[transition-state theory on HSE06-D3(BJ)//r2SCAN+rVV10] methylated amorphous SiO2 (a model of SiOCH), with 2.8 Si-CH3 and 1.4 OH per nm², reaction O-H* + Ru(EtCp)2 → O-Ru(EtCp)* + EtCpH (Ru(EtCp)2 = bis(ethylcyclopentadienyl)ruthenium) at a full inhibitor layer of (dimethylamino)dimethyl(3,3,3-trifluoropropyl)silane (bound by SiMe2(C2H4CF3)(NMe2) + H* → SiC5H10F3* + C2H7N; 0.7 per nm²), 1.45 nm² cell, gas at 10 Pa (remark: not checked against measurements; an unconfirmed saddle; includes a rearrangement of the surface; one patch of a glass that a learned potential made; the slab may have a lower form; with estimated vibrations): Arrhenius activation energy referenced to the adsorbed state at 250 °C = 2.65 eV, log k (base 10, k in s⁻¹) for the surface reaction from the adsorbed state at 250 °C = -12.3, log10 of the reverse rate constant in s⁻¹ at 250 °C = 7.2, log10 of the reactive sticking coefficient at 250 °C = -24.1